Within r²SCAN, TlKIn2O2 (Cm) (at 8 GPa) is found to have a calculated bandgap of 0.00 eV.

Al4B2N2As3P (P1) was studied in B1WC, where its calculated direct gap Eg,dir equals 1.035 eV and its median of the energy distribution of optical transitions equals 5.878 eV.

A sheet of indium(II) selenide (+0.8% uniaxial strain along the shortest lattice vector) was studied in GGA-PBEsol, where its me* equals 0.17 m_0.

ordered WS0.5Se1.5 (P3m1) was studied in r2SCAN+D3(BJ), where its bulk modulus B0 equals 56 GPa.

Zr4VC4 (I4/m) was studied in r²SCAN, where its formation energy per atom equals -0.85 eV/atom.

Within r2SCAN-L, LaMn2Ge2N (Cmmm) is found to have a calculated bandgap of 0.00 eV.

Cs2AuAs (Cmcm) was studied in GGA-PBEsol, where its hole effective mass (harmonic mean over directions) equals 0.803 m_0, its Hill shear modulus equals 6.07 GPa, its Hill Young's modulus EH equals 16.34 GPa, its ν_VRH equals 0.346 and its longitudinal sound speed in the polycrystalline material equals 2.014 km s⁻¹.

RbK2Cu3Bi2 (R-3m) was studied in HSE, where its atomic volume equals 31.2 A^3/atom.

rutile-type ruthenia (biaxially strained by +0.5% in the (110) plane) was studied in AM05, where its average DOS within approximately ±0.2 eV of the Fermi level equals 0.608 states/eV per atom, its E_strain equals 0.976 meV atom⁻¹ and its average of the two in-plane principal stresses (tension taken as positive) equals 3.443 GPa.

Cs6OSe2 (P-3m1) (at the lattice parameters of Rb6OSe2) was studied in r2SCAN0, where its calculated bandgap equals 4.23 eV.

tantalum monophosphide (I4_1md) (biaxially strained by -3% in the (100) plane) was studied in r²SCAN, where its E_strain equals 32.17 meV atom⁻¹ and its average of the two in-plane principal stresses (tension taken as positive) equals -10.99 GPa.

Within GGA-PBEsol, Hf3Zr3GeSi2 (P-62m) is found to have an atomic volume of 19.1 A^3/atom.

Pd6AuAg (P4/mmm) was studied in r²SCAN, where its calculated bandgap equals 0.00 eV.

As4SnS8 (F-43m) (at 4.5 GPa) was studied in HSE, where its threshold energy for strong absorption (10 per micrometer) equals 2.204 eV, its R(589 nm) equals 38.43 %, its index of refraction n for 589 nm light equals 4.248, its extinction coefficient k at 589 nm equals 0.240, its index of refraction n for 193 nm light equals 1.503 and its extinction coefficient k at 193 nm equals 2.295.

Ca2ScAgS4 (P2/m) was studied in MACE-MPA-0 (machine-learned potential), where its Hill shear modulus equals 27.40 GPa, its Hill Young's modulus EH equals 71.50 GPa, its ν_VRH equals 0.305, its longitudinal sound speed in the polycrystalline material equals 5.266 km s⁻¹, its transverse elastic wave velocity in the polycrystal equals 2.791 km s⁻¹ and its Debye temperature (elastic) equals 334.9 K.

Ba2CoNaN (P4/mmm) was studied in PET-OMat-S (machine-learned potential), where its min. optical phonon freq. at Γ (imag. as negative) equals 44.06 cm⁻¹.

Y2LuZn6Al6 (Fmmm) was studied in r²SCAN, where its atomic volume equals 17.9 A^3/atom.

ScInBr6 (Fm-3m) was studied in MS2 (remark: doubtful), where its me* equals 0.26 m_0.

Within GGA-PBEsol, YIrP (P-6m2) is found to have a calculated bandgap of 0.00 eV.

Ti4Ni4GeSi3 (Pm) (-1% uniaxial strain along [100]) was studied in GGA-PBEsol, where its lattice parameter a equals 6.058 Å, its b equals 3.660 Å, its length of lattice vector c equals 6.997 Å, its mass density equals 6.242 g/cm^3, its avg. NN distance rNN equals 2.385 Å and its distance from titanium to the closest atom in its first coordination shell equals 2.555 Å.

Co2Sb3 (R-3c) was studied in DFT-LDA, where its average DOS within approximately ±0.2 eV of the Fermi level equals 0.806 states/eV per atom.

Within PET-OMAD-S (machine-learned potential), La2OsRhSi4 (Amm2) (-1% uniaxial deformation along [100]) is found to have an E_strain of 0.817 meV atom⁻¹ and a uniaxial normal stress (compression negative) of -1.437 GPa.

Within r²SCAN, VFe2 (I4/mmm) (remark: doubtful) is found to have an average DOS within approximately ±0.2 eV of the Fermi level of 0.433 states/eV per atom, a Fermi velocity averaged over the Fermi surface of 4.345 10⁵ m/s, a DOS spin polarization near EF of 1.76 % and a largest local magnetic moment (spin contribution) of 2.586 μB.

FeAg3C6N6 (P-31m) was studied in GGA-PBEsol, where its average DOS within approximately ±0.4 eV of the Fermi level equals 0.394 states/eV per atom, its DOS spin polarization near EF equals -50.05 % and its largest local magnetic moment (spin contribution) equals 0.631 μB.

VMoWReSe8 (Pmm2) was studied in vdW-DF, where its atomic volume equals 22.9 A^3/atom.

Within GW (G0W0@r2SCAN), Ba4Hf3Se10 (I4/mmm) is found to have a calculated direct gap Eg,dir of 1.380 eV.

Within r²SCAN, Fr3HBr2 (P-3m1) is found to have a bulk modulus B0 of 10 GPa.

Within MACE-MPA-0+D3(BJ) (machine-learned potential), GaSeCl (Pmmn) is found to have a formation energy per atom of -0.81 eV/atom.

TaW2Sn (Ama2) was studied in HSE, where its average DOS within approximately ±0.2 eV of the Fermi level equals 0.343 states/eV per atom.

Within GGA-PBEsol, Li2GaMnSe4 (P2/m) is found to have a formation energy per atom of -0.74 eV/atom.

Within r²SCAN, Ge (Pm-3n) (remark: doubtful: the k-mesh, or the interpolation on it, may be too coarse) is found to have an average DOS within approximately ±0.2 eV of the Fermi level of 0.461 states/eV per atom.

gallium orthovanadate (I4_1/amd) was studied in MS-PBEl (remark: doubtful), where its me* equals 1.66 m_0.